Relaxed structures from a DFT study of P on In's site near the interface of Al2O3 on In-terminated InP(001)

They can include metastable forms and reference structures, such as a clean host or a free molecule. Learned potentials proposed many of the starting structures, and made any amorphous part.

A periodic cell (Al58H2In55O98P49, charge -2), relaxed in HSE06:
262
Lattice="11.8136 0 0 0 11.8136 0 0.3338 0.4991 31.6408" pbc="T T T"
In 6.403 5.714 0.027
In 0.476 0.103 0.109
O 7.865 10.811 0.107
In 8.951 3.053 0.171
In 11.457 6.316 0.192
In 2.721 3.313 0.275
In 6.061 0.012 0.456
In 8.902 9.217 0.945
In 2.92 9.084 0.997
P 4.49 4.74 1.57
P 7.392 1.76 1.722
P 10.267 4.627 1.692
P 1.486 1.704 1.831
P 1.337 7.417 1.846
P 7.275 7.486 1.773
P 10.616 10.762 1.897
P 4.511 10.64 2.054
In 5.847 3.24 3.18
In 11.768 3.169 3.241
In 3.024 6.064 3.242
In 8.809 6.064 3.24
In 8.942 0.297 3.262
In 2.91 0.324 3.421
In 5.953 9.007 3.397
In 11.831 9.088 3.361
P 1.508 4.607 4.695
P 7.345 4.631 4.718
P 10.331 7.519 4.687
P 7.48 10.566 4.724
P 4.491 1.747 4.758
P 10.317 1.765 4.82
P 4.388 7.59 4.778
P 1.478 10.567 4.841
In 2.96 3.159 6.236
In 5.903 6.101 6.221
In 11.848 6.103 6.193
In 8.905 9.03 6.209
In 11.746 0.212 6.33
In 6.03 0.26 6.267
In 8.796 3.21 6.299
In 2.975 9.107 6.288
P 1.478 1.707 7.728
P 10.391 4.647 7.703
P 4.389 4.691 7.689
P 1.494 7.593 7.691
P 7.401 7.573 7.665
P 4.492 10.583 7.692
P 7.362 1.766 7.766
P 10.326 10.404 7.754
P 8.521 11.487 8.626
In 5.929 3.278 9.132
In 5.958 9.074 9.142
In 3.001 0.237 9.166
In 2.958 6.144 9.17
In 8.916 6.142 9.151
In 11.897 9.072 9.207
In 11.77 3.116 9.273
P 7.557 10.528 10.457
P 10.243 1.568 10.551
P 4.497 1.74 10.615
P 1.503 4.664 10.643
P 4.474 7.584 10.64
P 7.455 4.686 10.655
P 10.415 7.583 10.663
P 1.51 10.606 10.669
In 6.138 0.294 11.947
In 9.048 3.193 12.028
In 11.818 0.354 12.086
In 3.01 3.207 12.079
In 6.009 6.169 12.125
In 2.999 9.091 12.056
In 8.958 9.119 12.074
In 11.888 6.131 12.16
P 4.565 10.592 13.384
P 7.506 1.794 13.529
P 1.539 1.782 13.597
P 4.508 4.664 13.571
P 10.412 4.664 13.649
P 7.526 7.623 13.621
P 1.546 7.658 13.624
P 10.392 10.581 13.594
In 3.101 0.243 14.847
In 6.008 9.195 14.918
In 8.923 0.295 15.014
In 5.975 3.174 15.025
In 3.027 6.125 15.022
In 11.867 3.202 15.14
In 8.968 6.104 15.146
In 11.79 9.062 15.088
P 1.456 10.761 16.346
P 4.66 1.486 16.437
P 4.628 7.608 16.413
P 7.294 10.775 16.453
P 10.408 1.657 16.622
P 7.44 4.586 16.618
P 1.587 4.704 16.579
P 10.509 7.476 16.725
In 2.968 9.114 17.426
In 8.813 9.12 17.515
In 3.05 2.93 17.631
In 6.324 6.436 17.935
In 0.32 0.453 18.13
In 8.834 2.979 18.125
In 6.048 0.356 18.416
In 0.474 6.163 18.417
O 1.506 7.941 18.367
O 7.304 8.099 18.59
O 1.506 2.031 18.771
O 7.76 1.404 19.139
O 4.412 3.303 19.159
H 9.585 4.012 19.293
O 2.694 10.123 19.305
O 8.625 10.216 19.352
O 3.346 5.969 19.681
Al 1.322 8.991 19.743
O 4.327 0.662 19.758
O 5.631 10.228 19.817
O 0.663 4.593 19.895
O 6.038 5.819 19.95
Al 7.133 9.281 19.903
Al 4.57 4.809 19.995
O 11.437 9.347 20.018
O 11.506 11.793 20.058
Al 1.099 2.918 20.223
Al 10.093 10.64 20.311
Al 3.981 10.827 20.314
O 11.697 6.939 20.628
Al 4.356 2.219 20.732
Al 7.938 1.413 20.943
O 11.396 2.458 21.012
O 6.226 2.172 21.124
Al 3.046 6.785 21.148
O 2.246 8.313 21.106
O 2.565 2.92 21.225
O 9.504 0.44 21.326
Al 0.397 5.485 21.38
O 7.133 8.214 21.374
Al 6.164 6.699 21.52
Al 10.951 8.329 21.5
O 4.721 4.003 21.586
O 9.549 9.531 21.599
O 8.506 3.048 21.698
Al 11.352 0.776 21.764
O 3.159 10.639 21.986
Al 10.232 3.239 22.132
Al 6.663 3.661 22.12
O 2.062 5.629 22.133
O 4.504 6.888 22.136
O 7.28 11.955 22.134
O 4.248 1.164 22.34
O 10.88 4.876 22.396
O 1.208 0.89 22.542
O 6.881 5.428 22.543
Al 3.024 4.06 22.584
O 9.833 7.376 22.634
Al 2.134 9.246 22.624
Al 8.441 8.554 22.667
O 0.317 9.034 22.69
Al 5.925 1.064 22.798
Al 8.927 11.507 22.994
Al 2.826 12.13 22.985
O 10.823 11.447 23.186
O 10.934 2.302 23.462
O 6.466 2.661 23.566
Al 10.197 6.007 23.646
O 1.572 3.704 23.764
O 2.856 8.089 23.782
O 8.505 9.97 23.843
Al 0.979 2.021 23.949
O 4.103 4.734 23.87
Al 3.78 6.547 23.969
O 7.57 7.697 24.016
Al 11.738 10.208 23.974
O 8.789 1.092 24.152
Al 7.173 6.009 24.242
O 1.752 10.313 24.235
O 8.876 5.189 24.45
O 2.745 1.21 24.539
O 6.108 0.419 24.576
O 11.664 6.339 24.601
Al 7.286 1.718 24.785
Al 1.133 5.085 24.863
O 5.271 6.839 24.858
Al 10.232 1.643 25.113
Al 2.359 8.951 25.244
Al 8.134 8.953 25.279
O 12.017 1.412 25.413
Al 4.981 4.546 25.39
O 6.722 4.756 25.412
O 2.564 5.941 25.378
O 10.957 9.56 25.41
O 6.319 9.566 25.581
O 9.404 7.585 25.758
Al 8.453 4.129 25.908
Al 11.317 7.754 25.877
O 10.156 3.324 25.989
Al 3.643 1.389 26.062
O 4.558 2.958 26.127
Al 5.368 8.162 26.053
Al 6.04 11.244 26.056
O 7.778 2.49 26.224
O 0.994 4.275 26.447
O 1.202 8.303 26.374
O 3.687 8.741 26.358
O 9.684 0.466 26.498
O 4.529 11.814 26.734
O 8.55 9.725 26.878
Al 10.229 10.518 26.883
Al 0.71 0.971 27.001
O 4.453 5.32 27.003
Al 2.573 5.082 27.141
Al 11.374 3.588 27.25
O 11.055 6.535 27.21
Al 9.291 6.646 27.243
O 6.521 7.451 27.243
O 12.024 11.17 27.244
O 2.349 1.431 27.306
O 8.597 5.056 27.444
O 6.894 12.088 27.408
Al 8.38 1.294 27.597
Al 2.558 8.081 27.746
Al 4.765 3.638 27.89
O 11.494 1.988 28.04
O 1.884 6.422 28.106
Al 7.625 8.87 28.241
Al 5.514 6.325 28.266
O 3.03 3.789 28.356
O 10.78 9.426 28.413
O 4.116 7.54 28.53
Al 5.353 12.166 28.542
O 4.843 2.069 28.62
O 6.109 4.626 28.633
Al 12.049 6.131 28.578
O 6.05 9.675 28.61
O 8.489 2.689 28.738
O 8.805 7.484 28.656
O 11.646 4.425 28.823
O 1.968 9.523 28.845
Al 0.376 10.364 28.777
Al 3.024 1.921 28.946
Al 7.833 4.263 28.921
O 9.182 12.151 29.05
O 3.657 11.937 29.326
Al 10.649 1.218 29.43
Al 5.139 8.548 29.561
Al 9.972 8.412 29.677
O 8.446 9.563 29.725
O 11.439 7.113 29.823
O 6.072 7.082 29.931
O 11.764 11.698 29.908
Al 2.994 10.5 29.967
Al 8.016 11.22 29.998
O 6.415 12.028 30.027
O 1.684 2.133 30.122
Al 0.536 3.483 30.193
O 8.065 4.826 30.628
O 10.862 2.491 30.716
O 4.137 9.364 30.702
H 4.191 3.008 30.858
O 1.259 4.728 31.196
O 10.329 8.459 31.423
O 2.089 10.829 31.422

A periodic cell (Al116H4In111O196P97, charge +1, net moment 1 μB), relaxed in HSE06:
524
Lattice="11.8136 11.8136 0 -11.8136 11.8136 0 0.3338 0.4991 31.6408" pbc="T T T"
In -5.386 5.706 0.012
In -5.377 17.513 0.016
In -2.834 3.054 0.145
O -3.943 10.817 0.103
O 7.856 10.796 0.113
In -11.287 11.944 0.077
In 0.517 11.946 0.065
In -2.83 14.867 0.148
In 2.752 3.308 0.237
In -0.317 6.299 0.171
In 2.741 15.131 0.232
In -0.322 18.111 0.172
In -5.741 11.836 0.432
In 6.068 11.833 0.436
In -2.897 9.215 0.886
In 8.914 9.203 0.903
In -8.874 9.088 0.983
In 2.936 9.087 0.978
P 4.534 4.724 1.587
P 4.514 16.557 1.571
P -1.519 4.636 1.699
P -4.391 13.575 1.708
P 7.414 13.58 1.704
P -1.527 16.453 1.708
P 1.573 1.697 1.845
P 1.372 7.408 1.845
P 7.327 7.449 1.803
P -4.491 7.474 1.778
P 1.541 13.52 1.826
P 1.362 19.231 1.848
P -1.175 10.756 1.857
P 10.632 10.762 1.855
P -7.257 10.625 2.049
P 4.548 10.622 2.049
In 5.898 15.077 3.148
In 0.02 3.186 3.182
In 3.073 6.066 3.221
In -2.841 12.105 3.196
In 8.967 12.113 3.2
In 0.009 15.007 3.187
In -5.893 15.062 3.168
In 3.061 17.889 3.22
In -2.959 6.077 3.251
In 0.05 9.098 3.307
In -2.957 17.87 3.291
In 0.045 20.926 3.312
In -5.831 8.978 3.365
In 5.983 8.979 3.367
In -8.799 12.137 3.416
In 2.975 12.137 3.383
P -1.446 1.774 4.744
P -4.434 4.64 4.743
P 1.56 4.609 4.688
P -1.438 7.564 4.71
P -4.296 10.556 4.693
P 7.496 10.571 4.686
P 1.538 16.438 4.691
P -1.453 19.399 4.725
P -7.392 7.586 4.788
P 4.436 7.57 4.79
P 1.554 10.546 4.79
P -10.263 10.565 4.798
P -7.217 13.573 4.807
P -1.439 13.564 4.754
P 4.528 13.592 4.75
P -4.413 16.396 4.803
In 0.024 0.257 6.19
In -2.931 3.201 6.223
In 3.015 3.182 6.224
In -5.875 6.125 6.228
In 0.084 6.111 6.16
In 5.957 6.117 6.237
In -2.864 9.072 6.19
In 8.924 9.098 6.2
In -5.764 11.986 6.226
In 0.031 12.041 6.19
In 5.996 12.043 6.168
In 2.997 15.009 6.218
In 0.079 17.951 6.163
In -8.818 9.095 6.265
In 3.014 9.09 6.264
In -2.878 14.968 6.283
P 1.515 1.718 7.681
P 4.49 4.641 7.714
P -1.422 4.678 7.668
P -4.373 7.631 7.67
P 1.524 7.591 7.683
P 7.423 7.641 7.678
P -7.326 10.603 7.697
P -1.449 10.579 7.69
P 4.505 10.593 7.682
P 10.382 10.582 7.68
P 1.514 13.511 7.677
P 7.432 13.516 7.696
P -1.43 16.514 7.685
P 4.463 16.476 7.709
P 1.507 19.426 7.704
P -4.274 13.413 7.917
In -2.895 6.152 9.141
In -5.814 9.148 9.117
In 0.041 9.086 9.128
In -0.002 14.973 9.108
In 0.036 3.196 9.155
In 3.006 6.133 9.169
In 5.955 9.111 9.168
In 8.913 12.048 9.167
In -8.835 12.066 9.164
P -2.95 12.111 9.22
In 3.009 12.056 9.152
In -5.867 15.017 9.236
In 5.955 15 9.16
In -2.902 18.004 9.153
In 2.995 17.958 9.165
In 0.028 20.921 9.157
P -4.277 10.799 10.528
P -1.638 13.434 10.537
P -1.422 1.712 10.642
P -4.376 4.686 10.616
P 1.487 4.702 10.633
P -7.292 7.646 10.614
P -1.426 7.629 10.625
P 4.476 7.618 10.635
P 1.491 10.584 10.602
P 7.434 10.575 10.645
P 4.467 13.54 10.633
P -4.391 16.546 10.636
P 1.463 16.473 10.616
P 1.495 22.405 10.632
P -7.386 13.561 10.652
P -1.428 19.445 10.653
In 2.969 20.891 12.047
In -2.891 3.221 12.086
In 2.948 3.242 12.111
In -5.832 6.161 12.114
In 0.031 6.162 12.148
In -2.873 9.147 12.057
In 2.949 9.079 12.058
In 8.897 9.095 12.121
In -0.02 12.006 12.091
In 5.973 12.086 12.097
In -5.846 12.161 12.102
In 2.97 15.026 12.072
In -2.954 15.058 12.1
In 0.039 17.964 12.137
In 5.956 6.186 12.156
In 11.845 12.054 12.153
P -7.333 10.567 13.438
P 4.442 10.563 13.464
P 1.429 13.593 13.518
P 1.483 1.789 13.595
P -1.431 4.663 13.617
P 4.462 4.676 13.584
P 7.479 7.609 13.647
P -4.325 7.65 13.568
P 1.5 7.657 13.618
P -1.487 10.578 13.617
P 10.34 10.567 13.612
P -4.377 13.609 13.593
P 7.447 13.591 13.557
P -1.431 16.462 13.603
P 4.468 16.482 13.55
P 1.516 19.462 13.603
In -5.834 9.187 14.946
In -8.778 12.074 14.897
In 2.984 12.081 14.874
In 2.98 6.136 15.05
In 5.961 9.192 14.964
In 2.995 17.937 15.03
In -2.873 6.121 15.13
In -0.057 9.05 15.115
In -2.924 12.124 15.078
In 8.896 12.119 15.056
In -5.902 15.023 15.093
In 5.923 15.004 15.052
In -0.047 20.861 15.103
In 0.006 3.214 15.17
In 0.01 15.016 15.152
In -2.871 17.902 15.16
P 4.589 7.601 16.433
P 1.389 10.763 16.367
P 4.611 13.292 16.416
P 4.602 19.41 16.413
P 1.41 22.569 16.36
P -4.56 10.78 16.462
P 7.258 10.783 16.46
P -7.183 13.292 16.452
P 1.547 4.707 16.592
P -1.428 13.484 16.64
P 10.383 13.478 16.637
P -4.397 16.411 16.635
P 7.415 16.421 16.597
P 1.552 16.514 16.572
P -1.336 7.471 16.716
P -1.324 19.276 16.715
In 2.942 9.127 17.436
In 2.954 20.929 17.433
In -3.021 9.124 17.529
In 8.794 9.12 17.522
In -8.786 14.75 17.659
In 3.03 14.749 17.651
In -5.511 6.441 17.957
In 6.294 6.446 17.966
In 8.8 14.804 18.144
In 0.299 0.453 18.162
In 0.294 12.268 18.171
In -3.006 14.8 18.163
O 1.479 19.763 18.35
O 1.468 7.958 18.353
In 0.473 6.166 18.472
In -5.785 12.16 18.473
In 6.026 12.158 18.456
In 0.473 17.976 18.459
O -4.542 8.116 18.586
O 7.277 8.114 18.585
O 1.482 2.036 18.773
O 1.483 13.851 18.768
O -4.062 13.214 19.145
O 7.744 13.219 19.134
O 4.408 15.12 19.149
O -7.408 15.122 19.157
H -2.267 4.062 19.272
O -9.13 10.123 19.295
O 2.678 10.13 19.299
O -3.201 10.225 19.347
O 8.614 10.223 19.34
H -2.239 15.866 19.282
O 3.333 5.972 19.676
Al 1.303 8.996 19.749
O 4.302 12.484 19.745
O 3.335 17.785 19.669
Al 1.305 20.805 19.743
O -6.186 10.258 19.807
O 5.626 10.253 19.805
O -7.516 12.484 19.753
O 0.658 4.585 19.908
Al -4.69 9.289 19.918
Al 7.125 9.29 19.915
O 0.659 16.401 19.899
O 6.028 17.63 19.949
Al 4.554 4.809 20.007
O -0.398 9.344 20.009
Al 4.556 16.621 19.999
O -5.789 17.632 19.956
O -0.395 21.156 20.003
O -0.317 11.791 20.078
O 11.498 11.79 20.071
Al 1.086 2.91 20.242
Al 1.088 14.725 20.237
Al -1.735 10.645 20.327
Al 10.08 10.643 20.32
Al -7.854 10.834 20.322
Al 3.962 10.835 20.321
O -0.124 6.929 20.613
O -0.124 18.743 20.609
Al 4.348 14.033 20.743
Al -7.469 14.033 20.75
O -0.438 2.456 21.009
Al -3.886 13.223 20.962
Al 7.927 13.224 20.952
O -0.437 14.272 21.004
O 2.236 8.311 21.097
O -5.599 13.981 21.124
O 6.217 13.982 21.12
Al 3.04 18.596 21.146
O 2.237 20.122 21.094
O 2.559 2.917 21.229
Al 3.039 6.785 21.153
O 2.561 14.73 21.223
O -2.323 12.249 21.334
O 9.491 12.248 21.326
Al 0.391 5.482 21.396
O -4.694 8.216 21.375
O 7.12 8.217 21.374
Al 0.391 17.296 21.389
Al -5.656 6.696 21.527
Al 6.158 6.699 21.532
Al -0.877 8.325 21.497
Al -0.876 20.138 21.492
O -2.284 9.521 21.594
O -7.102 15.811 21.589
O 4.712 15.812 21.582
O -2.282 21.333 21.587
O -3.317 14.86 21.695
O 8.498 14.859 21.693
Al -0.479 12.603 21.799
Al 11.337 12.597 21.789
O -8.668 10.632 21.977
O 3.148 10.633 21.978
Al -1.593 3.24 22.139
O 2.056 5.627 22.134
O 4.497 6.884 22.136
O -4.547 11.949 22.142
O 7.269 11.951 22.138
Al -1.593 15.056 22.134
Al -5.158 15.471 22.126
Al 6.66 15.47 22.122
O 2.056 17.439 22.127
O 4.497 18.696 22.131
O -7.575 12.961 22.341
O 4.242 12.961 22.334
O -0.94 4.874 22.403
O -0.938 16.688 22.4
O -10.611 12.704 22.546
O 1.204 12.703 22.545
O -4.938 17.238 22.545
O 6.877 17.237 22.543
Al 3.016 4.059 22.595
O -1.985 7.371 22.63
Al 2.127 9.239 22.623
Al 3.018 15.873 22.588
O -1.985 19.186 22.627
Al 2.126 21.051 22.619
Al -3.38 8.55 22.675
O 0.309 9.033 22.68
Al -3.378 20.365 22.671
O 0.309 20.846 22.676
Al -5.901 12.868 22.815
Al 5.915 12.869 22.812
Al -2.9 11.506 23.01
Al 8.915 11.509 23.006
Al -9 12.114 22.996
Al 2.818 12.117 22.991
O -1.003 11.442 23.195
O 10.811 11.442 23.187
O -0.883 14.093 23.445
O -0.885 2.287 23.455
O -5.358 14.47 23.57
O 6.458 14.47 23.567
Al -1.619 6.01 23.654
Al -1.619 17.825 23.651
O 1.566 3.705 23.768
O 2.852 8.083 23.78
O -3.309 9.965 23.849
O 8.506 9.966 23.845
O 1.567 15.519 23.764
O 2.852 19.897 23.777
O 4.101 4.731 23.873
O 4.102 16.544 23.868
Al 0.982 2.02 23.955
Al 3.78 6.544 23.978
O -4.245 7.692 24.021
O 7.569 7.695 24.018
Al -0.078 10.203 23.972
Al 0.988 13.834 23.953
Al 3.779 18.358 23.971
Al -0.079 22.018 23.968
Al -4.64 6.003 24.244
O 1.752 10.311 24.225
O -3.036 12.91 24.16
O 8.78 12.907 24.162
Al -4.641 17.82 24.245
O 1.752 22.125 24.222
O -2.938 17 24.449
O -2.938 5.184 24.45
O -9.071 13.018 24.544
O 2.747 13.021 24.54
O -0.145 6.342 24.6
O -5.712 12.234 24.589
O 6.102 12.235 24.587
O -0.145 18.156 24.597
Al -4.537 13.538 24.798
Al 7.278 13.538 24.797
Al 1.135 5.087 24.87
O 5.276 6.833 24.862
Al 1.134 16.901 24.865
O 5.274 18.644 24.86
Al -1.581 13.451 25.11
Al 10.23 13.454 25.116
Al 2.365 8.953 25.243
Al 2.365 20.766 25.24
Al -3.674 8.948 25.287
Al 8.14 8.951 25.284
O 0.202 1.42 25.418
O 2.57 5.937 25.385
O -0.851 9.557 25.413
O 0.204 13.236 25.415
Al -6.829 16.354 25.391
Al 4.983 16.36 25.388
O -5.089 16.563 25.414
O 6.724 16.563 25.413
O 2.57 17.75 25.381
O -0.851 21.373 25.41
O -5.485 9.564 25.593
O 6.33 9.565 25.595
O -2.404 7.582 25.755
O -2.404 19.397 25.753
Al -3.358 4.127 25.908
Al -0.488 7.755 25.874
Al -3.357 15.941 25.904
Al -0.488 19.57 25.872
O -1.656 3.32 25.992
O -1.656 15.133 25.983
Al -6.436 8.157 26.05
Al 5.378 8.158 26.054
Al -5.767 11.241 26.065
Al 6.047 11.242 26.065
Al -8.165 13.199 26.062
Al 3.65 13.201 26.061
O -7.253 14.769 26.135
O 4.559 14.773 26.133
O -4.037 14.305 26.241
O 7.778 14.303 26.24
O 1.211 8.305 26.378
O 3.697 8.74 26.355
O 1.211 20.12 26.375
O 3.697 20.553 26.353
O 0.998 4.277 26.456
O -2.121 12.28 26.501
O 9.692 12.281 26.508
O 0.997 16.092 26.451
O 4.539 11.82 26.749
O -7.276 11.816 26.75
O -3.25 9.719 26.892
O 8.565 9.72 26.889
Al -1.575 10.517 26.883
Al 10.239 10.517 26.883
Al 0.715 0.973 27.001
O 4.464 5.315 27.012
Al 0.714 12.788 26.998
O 4.461 17.133 27.01
Al 2.583 5.08 27.142
Al 2.581 16.895 27.138
O -0.751 6.534 27.205
Al -2.515 6.642 27.239
O 0.215 11.174 27.242
Al -0.44 15.404 27.244
O -0.751 18.351 27.204
Al -2.515 18.456 27.237
O 0.216 22.986 27.244
Al -0.437 3.588 27.25
O -5.283 7.454 27.251
O 6.532 7.451 27.253
O -9.458 13.243 27.311
O 2.355 13.244 27.307
O -3.209 5.052 27.444
O -4.911 12.085 27.417
O 6.903 12.085 27.419
O -3.204 16.863 27.442
Al -3.424 13.105 27.596
Al 8.389 13.107 27.603
Al 2.572 8.081 27.742
Al 2.571 19.896 27.74
Al -7.038 15.454 27.893
Al 4.773 15.457 27.891
O -0.3 1.994 28.057
O 1.904 6.422 28.108
O -0.303 13.81 28.051
O 1.902 18.237 28.105
Al 5.525 6.32 28.266
Al -4.166 8.858 28.253
Al 7.648 8.86 28.25
Al 5.522 18.138 28.264
O 3.036 3.787 28.368
O -1.017 9.425 28.421
O 3.034 15.603 28.365
O -1.018 21.238 28.422
O 4.133 7.545 28.534
Al -6.455 12.176 28.536
Al 5.36 12.18 28.538
O 4.131 19.362 28.535
Al 0.252 6.132 28.559
O -5.723 9.68 28.647
O 6.089 9.675 28.647
O -6.959 13.89 28.635
O 4.853 13.894 28.634
O -5.686 16.437 28.642
O 6.121 16.441 28.643
Al 0.25 17.948 28.558
O -2.989 7.474 28.662
O -2.99 19.286 28.661
O -0.156 4.429 28.829
O 1.981 9.527 28.846
Al 0.39 10.368 28.771
O -3.279 14.497 28.756
O 8.523 14.5 28.759
O -0.161 16.245 28.822
O 1.982 21.339 28.848
Al 0.39 22.18 28.773
Al -8.777 13.733 28.938
Al 3.035 13.736 28.934
Al -3.96 16.069 28.911
Al 7.846 16.074 28.913
O -2.626 12.136 29.05
O 9.188 12.142 29.063
O -8.147 11.944 29.336
O 3.666 11.948 29.334
Al -1.172 13.037 29.42
Al 10.65 13.031 29.428
Al -6.657 8.549 29.566
Al 5.157 8.545 29.568
Al -1.811 8.397 29.673
Al -1.815 20.211 29.674
O -0.344 7.107 29.817
O -3.339 9.545 29.759
O 8.475 9.545 29.754
O -0.345 18.922 29.818
O -5.733 7.078 29.944
O -0.036 11.713 29.903
O -0.028 23.522 29.909
O 6.077 7.072 29.951
Al -8.805 10.499 29.96
Al 3.009 10.502 29.958
Al -3.799 11.204 29.982
Al 8.014 11.202 29.99
O -5.391 12.036 30.027
O 6.422 12.036 30.029
O 1.719 13.964 30.149
O 1.723 2.146 30.157
Al 0.556 3.49 30.182
Al 0.55 15.306 30.175
O -3.727 4.826 30.631
O -3.721 16.634 30.63
O -0.922 2.489 30.731
O -7.66 9.368 30.709
O 4.151 9.368 30.705
O -0.926 14.305 30.726
H -7.542 14.859 30.86
H 4.261 14.858 30.862
O 1.273 4.722 31.219
O 1.26 16.542 31.212
O -1.453 8.428 31.43
O -9.701 10.835 31.429
O 2.109 10.838 31.425
O -1.463 20.236 31.432
